When the reaction RuO4 → RuO3* + O* at a full inhibitor layer of octylphosphonic acid (bound by OctPO3H2 → PC8H18O3* + ½ H2; 5.4 per nm²) on bare Cu(111) (1.48 nm² cell) is calculated with rev-vdW-DF2//r2SCAN+rVV10 (remark: not checked against measurements; a higher saddle may lie on the way; the inhibitors move aside, over an unknown barrier), the transition-state energy (relative to the separated reactants) is 2.04 eV, the activation barrier (from the adsorbed state) is 2.36 eV and the shift of the transition-state energy by the inhibitor (inhibited less uninhibited surface, each at its best site) is 3.83 eV.
When the reaction O-[C3H9Si]* + Si(NCO)4 → O-Si(NCO)3* + [C3H9Si]NCO at a full inhibitor layer of (dimethylamino)trimethylsilane (bound by SiMe3(NMe2) + H* → SiC3H9* + C2H7N; 2.8 per nm²) on a-SiO₂ slab with 4.1 surface OH per nm² (supercell area of 1.45 nm²) is calculated with HSE06-D3(BJ)//r2SCAN+rVV10 (remark: not checked against measurements; an unconfirmed saddle; one patch of a glass that a learned potential made; the slab has a lower form), the transition-state energy (relative to the separated reactants) is 1.88 eV and the activation barrier (from the adsorbed state) is 2.65 eV.
When the reaction [CHO2]* + Hf(NMe2)4 → NMe2* + [CHO2]Hf(NMe2)3* (Hf(NMe2)4 = tetrakis(dimethylamido)hafnium) at a full inhibitor layer of HCOOH (bound by HCOOH + OH* → CHO2* + H2O; 6.7 per nm²), less one molecule per cell, on a-HfO₂ slab with 6.7 surface OH per nm² (supercell area of 1.19 nm²) is calculated with r2SCAN+rVV10 (remark: not checked against measurements; from a constrained structure, not a true saddle; one patch of a glass that a learned potential made), the transition-state energy (relative to the separated reactants) is -1.32 eV.
We ran r2SCAN+rVV10 on the reaction [C8H17O3P]H* + Hf(NMe2)4 → [C8H17O3P]Hf(NMe2)3* + HNMe2 (Hf(NMe2)4 = tetrakis(dimethylamido)hafnium) at a full inhibitor layer of octylphosphonic acid (bound by OctPO3H2 → PC8H18O3* + ½ H2; 5.4 per nm²), less one molecule per cell, on bare tungsten(110) (supercell area of 1.48 nm²) (remark: not checked against measurements; from a constrained structure, not a true saddle; the reference layer relaxed to a lower form) and found that its transition-state energy (relative to the separated reactants) is 5.10 eV and its activation barrier (from the adsorbed state) is 5.66 eV.